First-principles data

## HfTi2SiC4 (P3m1)
DFT-PBEsol results
Debye characteristic temperature from elastic data: 450.9 K

## intermetallic Ti₃MoRh(001) surface (#63), 4.4 Å film
PET-MAD-S 1.6 (machine-learned potential) results
surface energy: 2.34 J/m^2

## Ir6Pt4NiPd (P-1)
vdW-DF2 results
remark: doubtful: it includes the strain energy of another functional's geometry
formation energy referenced to the C2/m phases of Ir₃Pt₂Ni and Ir₃Pt₂Pd: 3.116 meV atom⁻¹

## intermetallic SrMg₉Y₂ (#166), V_Sr⁰, 48-atom cell
DFT-HSE06 results
DOS within ~0.4 eV of E_F: 0.663 states/eV per atom